Computed values

CdSiS3 (R-3) | DFT-PBEsol | largest normal-mode wavenumber at the simulation cell's Brillouin-zone center: 451.3 cm-1
MgPb4S2Se3 (Immm) | PET-MAD-S 1.6 (machine-learned potential) | largest normal-mode wavenumber at the simulation cell's Brillouin-zone center: 215.7 cm-1
CaMgO8Y4 (Amm2) | DFT (r2SCAN) | largest normal-mode wavenumber at the simulation cell's Brillouin-zone center: 605.3 cm-1
GaHgISe (P3m1) | PET-MAD-S 1.6+D3(BJ) (machine-learned potential) | largest normal-mode wavenumber at the simulation cell's Brillouin-zone center: 260.4 cm-1